DFT results

Q: What does HSE06 + spin-orbit coupling give for holes in Ba3Ga2O6 in I4/mmm?
A: The thermoelectric power (TEP) at room temperature with doping of 1e+18 per cubic centimetre is 597 μV/K, the thermoelectric power (TEP) at room temperature with doping of 1e+19 per cubic centimetre is 400 μV/K, the thermoelectric power (TEP) at room temperature with doping of 1e+20 per cubic centimetre is 214 μV/K and the thermoelectric power (TEP) at room temperature with doping of 1e+21 per cubic centimetre is 89 μV/K.

Q: What does r²SCAN + spin-orbit coupling give for electron carriers in orthorhombic TlIn3F10 in Pmma, orthorhombic?
A: The thermoelectric power (TEP) at room temperature with doping of 1e+18 per cubic centimetre is -537 μV/K, the thermoelectric power (TEP) at room temperature with doping of 1e+19 per cubic centimetre is -340 μV/K, the thermoelectric power (TEP) at room temperature with doping of 1e+20 per cubic centimetre is -159 μV/K and the thermoelectric power (TEP) at room temperature with doping of 1e+21 per cubic centimetre is -35 μV/K.

Q: What does r²SCAN + spin-orbit coupling give for hole-type charge carriers in monoclinic Ca2Ga2GeO7 in P21, monoclinic (remark: The holes are so heavy that they may hop rather than move in bands, which the calculation assumes)?
A: The thermoelectric power (TEP) at room temperature with doping of 1e+18 per cubic centimetre is 701 μV/K, the thermoelectric power (TEP) at room temperature with doping of 1e+19 per cubic centimetre is 502 μV/K, the thermoelectric power (TEP) at room temperature with doping of 1e+20 per cubic centimetre is 306 μV/K and the thermoelectric power (TEP) at room temperature with doping of 1e+21 per cubic centimetre is 125 μV/K.

Q: What does HSE06 + spin-orbit coupling give for hole-type charge carriers in monoclinic Sr2P2S6 in P21/c, monoclinic?
A: The thermoelectric power (TEP) at room temperature with doping of 1e+18 per cubic centimetre is 667 μV/K, the thermoelectric power (TEP) at room temperature with doping of 1e+19 per cubic centimetre is 469 μV/K, the thermoelectric power (TEP) at room temperature with doping of 1e+20 per cubic centimetre is 272 μV/K and the thermoelectric power (TEP) at room temperature with doping of 1e+21 per cubic centimetre is 94 μV/K.

Task: estimate the r²SCAN + spin-orbit coupling result for hole-type charge carriers in rhombohedral SmOF in R-3m, rhombohedral.
Answer: thermoelectric power (TEP) at room temperature with doping of 1e+18 per cubic centimetre 715 μV/K, thermoelectric power (TEP) at room temperature with doping of 1e+19 per cubic centimetre 517 μV/K, thermoelectric power (TEP) at room temperature with doping of 1e+20 per cubic centimetre 319 μV/K and thermoelectric power (TEP) at room temperature with doping of 1e+21 per cubic centimetre 124 μV/K

Task: estimate the HSE06 + spin-orbit coupling result for holes in Sr2GeS4 in P21/m.
Answer: thermoelectric power (TEP) at room temperature with doping of 1e+18 per cubic centimetre 541 μV/K, thermoelectric power (TEP) at room temperature with doping of 1e+19 per cubic centimetre 345 μV/K, thermoelectric power (TEP) at room temperature with doping of 1e+20 per cubic centimetre 168 μV/K and thermoelectric power (TEP) at room temperature with doping of 1e+21 per cubic centimetre 36 μV/K

Task: estimate the HSE06 + spin-orbit coupling result for hole-type charge carriers in triclinic Li4WO5 in P-1, triclinic.
Answer: thermoelectric power (TEP) at room temperature with doping of 1e+18 per cubic centimetre 764 μV/K, thermoelectric power (TEP) at room temperature with doping of 1e+19 per cubic centimetre 566 μV/K, thermoelectric power (TEP) at room temperature with doping of 1e+20 per cubic centimetre 368 μV/K and thermoelectric power (TEP) at room temperature with doping of 1e+21 per cubic centimetre 175 μV/K

Q: What does HSE06 + spin-orbit coupling give for holes in GaAlAsP in R3m?
A: The thermoelectric power (TEP) at room temperature with doping of 1e+18 per cubic centimetre is 455 μV/K, the thermoelectric power (TEP) at room temperature with doping of 1e+19 per cubic centimetre is 271 μV/K, the thermoelectric power (TEP) at room temperature with doping of 1e+20 per cubic centimetre is 130 μV/K and the thermoelectric power (TEP) at room temperature with doping of 1e+21 per cubic centimetre is 49 μV/K.

Q: What does r²SCAN + spin-orbit coupling give for hole-type charge carriers in orthorhombic BaLaAgTeS2 in Cmcm, orthorhombic?
A: The thermoelectric power (TEP) at room temperature with doping of 1e+18 per cubic centimetre is 546 μV/K, the thermoelectric power (TEP) at room temperature with doping of 1e+19 per cubic centimetre is 348 μV/K, the thermoelectric power (TEP) at room temperature with doping of 1e+20 per cubic centimetre is 155 μV/K and the thermoelectric power (TEP) at room temperature with doping of 1e+21 per cubic centimetre is 26 μV/K.

Task: estimate the HSE06 + spin-orbit coupling result for electrons in monoclinic SiP2O7 in P21/c.
Answer: thermoelectric power (TEP) at room temperature with doping of 1e+18 per cubic centimetre -409 μV/K, thermoelectric power (TEP) at room temperature with doping of 1e+19 per cubic centimetre -218 μV/K and thermoelectric power (TEP) at room temperature with doping of 1e+20 per cubic centimetre -72 μV/K

Q: What does r²SCAN + spin-orbit coupling give for electron carriers in triclinic CaH4P2O8 in P-1, triclinic?
A: The thermoelectric power (TEP) at room temperature with doping of 1e+18 per cubic centimetre is -408 μV/K, the thermoelectric power (TEP) at room temperature with doping of 1e+19 per cubic centimetre is -217 μV/K and the thermoelectric power (TEP) at room temperature with doping of 1e+20 per cubic centimetre is -70 μV/K.

Q: What does r²SCAN + spin-orbit coupling give for holes in SrB6 in Pm-3m (remark: The undoped crystal's own electrons and holes change the coefficient by 10 μV/K or more up to 10¹⁹ per cm³ at 300 K, up to 10²⁰ at 600 K and up to 10²⁰ at 900 K, and the second set's often at heavier doping and lower temperature too. Those values hang on the gap, and on giving electrons and holes the same relaxation time. r2SCAN usually makes a gap too narrow. HSE06 gives these bands a gap of 0.41 eV)?
A: The thermoelectric power (TEP) at room temperature with doping of 1e+18 per cubic centimetre is 23 μV/K, the thermoelectric power (TEP) at room temperature with doping of 1e+19 per cubic centimetre is 99 μV/K, the thermoelectric power (TEP) at room temperature with doping of 1e+20 per cubic centimetre is 118 μV/K and the thermoelectric power (TEP) at room temperature with doping of 1e+21 per cubic centimetre is 38 μV/K.